Computed values

trigonal Hf3TaMn3Fe5 (P3m1) by r²SCAN → E_f -0.14 eV per atom
rhombohedral ScMo2Fe9 (R-3m) by r²SCAN → E_f 0.09 eV per atom
monoclinic Nb5C2 (C2/c) by r²SCAN → E_f -0.42 eV per atom
orthorhombic Mg7Bi3N2 (Cmmm) by r2SCAN+rVV10 → E_f -0.52 eV per atom
Ba2Ti3Se8 (C2/m) by r2SCAN+rVV10 → E_f -1.56 eV per atom
rhombohedral Pt2CuSi4 (R-3m) by r²SCAN → E_f -0.33 eV per atom
rhombohedral LaV2Fe9 (R-3m) by r²SCAN → E_f 0.07 eV per atom
orthorhombic Sr12Cu5In (Immm) by r²SCAN → E_f -0.04 eV per atom
Sr6RuIr2O12 (C2/m) by r²SCAN → E_f -2.24 eV per atom
tetragonal Nb4NiSi (I422) by r²SCAN → E_f -0.44 eV per atom
monoclinic AgAlCl5 (C2/c) by r2SCAN+rVV10 → E_f -1.27 eV per atom
Sr2GdCu2RuO8 (P4/mbm) by r2SCAN+U → E_f -2.20 eV per atom
Ir5Zn2GaB2 (P4/mbm) by r²SCAN → E_f -0.33 eV per atom
MnTiSb2O8 (Cmmm) by r2SCAN+U → E_f -2.15 eV per atom
monoclinic La4AlTe3 (P2/c) by r2SCAN+rVV10 → E_f -1.46 eV per atom
tetragonal Zr2IrPdCu2Al2 (P-4m2) by r²SCAN → E_f -0.65 eV per atom